First-principles data

r2SCAN meta-GGA gives Sc₂Co₃Al (R32) a density of 5.57 g/cm^3, a signed distance to the hull of all other phases (positive above) of 24 meV/atom, an atomization energy per atom of 4.66 eV/atom and a density of states at the Fermi level of 0.67 per eV per atom. HSEsol gives RbAuI₃ (I4/mmm) a calculated minimum direct energy gap of 0.99 eV, a density of 5.52 g/cm^3 and a signed distance to the hull of all other phases (positive above) of 13 meV/atom.